Calculations on Hf5ZnCs2N8 in P2/m with DFT (r2SCAN) yield a ρ_calc of 9.75 g/cc, a decomposition energy ΔEd (compound minus competing phases) of 48 meV atom⁻¹ and a cohesive energy of 5.91 eV/atom.
With DFT (r2SCAN), we obtain for the (100) facet of magnesium telluride (MgTe) in Fm-3m an ionization potential of 5.17 eV.
With r2SCAN+rVV10, we obtain for ZnCd2Te2Se in Cmc2_1 a ρ_calc of 5.74 g/cc, a decomposition energy ΔEd (compound minus competing phases) of 30 meV atom⁻¹ and a cohesive energy of 2.60 eV/atom.
With DFT (r2SCAN), we obtain for Pd3AsP3Se2 in Pbcn a G-modulus of 42 GPa and a Young's modulus of elasticity of 110 GPa.
Calculations on TiV2MoO10 in P4/n with G0W0 from r2SCAN, before the exciton yield a theoretical Eg (G0W0, no excitonic correction) of 2.67 eV.
With DFT (r2SCAN), we obtain for the (20-21) facet of titanium arsenide (TiAs) in P6_3/mmc a surface energy of 1.25 J m⁻².
With HSE06 (on a learned potential's structures, which DFT didn't relax again where its forces were small, with any size correction from that potential's own relaxations, and in HSE06's lattice), we obtain for Hf9Mg6N16 in P2 (ion: Cu, by: interstitial, directions: 1) a HSE06-calculated migration energy Em of Cu_i along the easiest route of 6.58 eV.
Calculations on Sc2PS in R-3m with r2SCAN+rVV10 yield a ρ_calc of 3.50 g/cc, a decomposition energy ΔEd (compound minus competing phases) of -3 meV atom⁻¹, a cohesive energy of 5.76 eV/atom and an electronic density of states at the Fermi level N(EF) of 0.36 per eV per atom.